gas-phase dissociative electron attachment e⁻ + GeH3(iPr) → GeH3 + iPr⁻ by ωB97M-V//ωB97X-D3(BJ) (remark: not checked against measurements) -> 0 K thermochemical threshold energy 3.29 eV
gas-phase dissociative electron attachment e⁻ + InH(OMe) → In(OMe)⁻ + H by ωB97M-V//ωB97X-D3(BJ) (remark: not checked against measurements) -> 0 K thermochemical threshold energy 0.78 eV
the gas-phase dissociative ionization e⁻ + GaMe2(NHtBu) → GaMe(NHtBu)⁺ + CH3 + 2 e⁻ by ωB97M-V//ωB97X-D3(BJ) (remark: not checked against measurements) -> 0 K thermochemical threshold energy 9.08 eV
gas-phase dissociative electron attachment e⁻ + RuMeCl → RuMe⁻ + Cl by B2GP-PLYP-D3(BJ)//ωB97X-D3(BJ) (remark: not checked against measurements; a ground state's spin is unsure) -> 0 K thermochemical threshold energy 3.03 eV
AsO + I⁺ + 2e⁻ channel in the electron ionization of gas-phase AsOI by CCSD(T)//ωB97X-D3(BJ) (remark: not checked against measurements) -> 0 K thermochemical threshold energy 12.36 eV
the gas-phase dissociative ionization e⁻ + CoI2 → CoI + I⁺ + 2 e⁻ by PBE0-D3(BJ)//ωB97X-D3(BJ) (remark: not checked against measurements; includes a large, rough spin-orbit shift) -> 0 K thermochemical threshold energy 13.36 eV
electron-induced heterolysis SnH(CF3) → SnH⁺ + CF3⁻ in the gas phase by CCSD(T)//ωB97X-D3(BJ) (remark: not checked against measurements) -> 0 K thermochemical threshold energy 7.92 eV
gas-phase dissociative electron attachment e⁻ + MoCl2(PMe3)2 → MoCl(PMe3)2⁻ + Cl by PBE0-D3(BJ)//ωB97X-D3(BJ) (remark: not checked against measurements; a ground state's spin is unsure) -> 0 K thermochemical threshold energy 4.17 eV
the gas-phase dissociative electron attachment e⁻ + RuOF3 → RuF3 + O⁻ by PBE0-D3(BJ)//ωB97X-D3(BJ) (remark: not checked against measurements) -> 0 K thermochemical threshold energy 2.45 eV
SeBr + Br⁺ + 2e⁻ channel in the electron ionization of gas-phase SeBr2 by B2GP-PLYP-D3(BJ)//ωB97X-D3(BJ) (remark: not checked against measurements) -> 0 K thermochemical threshold energy 13.62 eV
the gas-phase dissociative ionization e⁻ + SnHCl → SnH + Cl⁺ + 2 e⁻ by r2SCAN-D4//ωB97X-D3(BJ) (remark: not checked against measurements) -> 0 K thermochemical threshold energy 16.91 eV
the gas-phase dissociative ionization e⁻ + CpH → C5H5⁺ (SMILES [C]1=CCC=C1) + H + 2 e⁻, parent molecule: cyclopentadiene by r2SCAN-D4//ωB97X-D3(BJ) -> 0 K thermochemical threshold energy 12.95 eV
dissociative electron attachment to gas-phase Ir(O)H yielding H⁻ and IrO by r2SCAN-D4//ωB97X-D3(BJ) (remark: not checked against measurements; a ground state's spin is unsure) -> 0 K thermochemical threshold energy 2.65 eV
gas-phase ion-pair formation e⁻ + GeMe3 → GeMe2⁺ + CH3⁻ + e⁻ by r2SCAN-D4//ωB97X-D3(BJ) (remark: not checked against measurements) -> 0 K thermochemical threshold energy 9.91 eV
gas-phase ion-pair formation e⁻ + MoCl5(NHtBu) → MoCl4(NHtBu)⁺ + Cl⁻ + e⁻ by PBE0-D3(BJ)//ωB97X-D3(BJ) (remark: not checked against measurements; the neutral has a lower form) -> 0 K thermochemical threshold energy 6.07 eV
gas-phase reaction e + RhCl(NH2) → NH2⁺ + RhCl + 2e by ωB97M-V//ωB97X-D3(BJ) (remark: not checked against measurements; a ground state's spin is unsure) -> 0 K thermochemical threshold energy 13.48 eV
Cl⁻ formation from gaseous MgFCl by electron-induced ion-pair dissociation, leaving MgF⁺ by ωB97M-V//ωB97X-D3(BJ) (remark: not checked against measurements) -> 0 K thermochemical threshold energy 8.97 eV
F⁻ formation from gaseous TiF4 by electron-induced ion-pair dissociation, leaving TiF3⁺ by ωB97M-V//ωB97X-D3(BJ) (remark: not checked against measurements) -> 0 K thermochemical threshold energy 11.70 eV
gas-phase electron-impact dissociative ionization Si3Cl8 + e⁻ → SiCl3SiCl2SiCl2⁺ (rearranged) + Cl + 2e⁻, parent molecule: octachlorotrisilane by r2SCAN-D4//ωB97X-D3(BJ) (remark: not checked against measurements) -> 0 K thermochemical threshold energy 11.47 eV
gas-phase dissociative electron attachment e⁻ + Si(nPr)(OMe)3 → Si(OMe)3 + nPr⁻ by ωB97M-V//ωB97X-D3(BJ) (remark: not checked against measurements) -> 0 K thermochemical threshold energy 4.15 eV
gas-phase dissociative electron attachment e⁻ + Si(NHtBu)2 → Si(NHtBu) + NHtBu⁻ by PBE0-D3(BJ)//ωB97X-D3(BJ) (remark: not checked against measurements) -> 0 K thermochemical threshold energy 3.20 eV
the gas-phase dissociative ionization e⁻ + MoO2F2 → MoOF2⁺ + O + 2 e⁻ by PBE0-D3(BJ)//ωB97X-D3(BJ) (remark: not checked against measurements) -> 0 K thermochemical threshold energy 15.71 eV
gas-phase dissociative ionization e⁻ + In(vinyl)3 → In(vinyl)2 + C2H3⁺ + 2 e⁻ by B2GP-PLYP-D3(BJ)//ωB97X-D3(BJ) (remark: not checked against measurements) -> 0 K thermochemical threshold energy 11.67 eV
gas-phase dissociative ionization e⁻ + InMe3(OH2) → InMe3 + H2O⁺ + 2 e⁻ by CCSD(T)//ωB97X-D3(BJ) (remark: not checked against measurements) -> 0 K thermochemical threshold energy 12.94 eV